Calculated properties

[r2SCAN on HSE06 geometries] corundum (Al2O3), interstitial W atom (W_i), charge +2, spin 1, about S6 symmetry, nucleus: Al with 6 O at 1.82 to 2.00 Å, 3.71 Å from the atom with the most spin, mean of 6 alike (remark: the isotropic part lacks core polarization): a_iso(²⁷Al) = 4.55 MHz, ²⁷Al anisotropic hyperfine constant b (A∥ = a + 2b) = 0.60 MHz
[DFT-HSE06] wurtzite AlN (P63mc), C on N's site next to Ge on Al's site, charge -1, spin 1/2, about Cs symmetry, nucleus: Al with 4 N at 1.88 to 1.90 Å, 5.23 Å from the atom with the most spin, mean of 2 alike (remark: this charge is never the stable one; the isotropic part lacks core polarization): a_iso(²⁷Al) = 11.5 MHz, ²⁷Al anisotropic hyperfine constant b (A∥ = a + 2b) = 0.43 MHz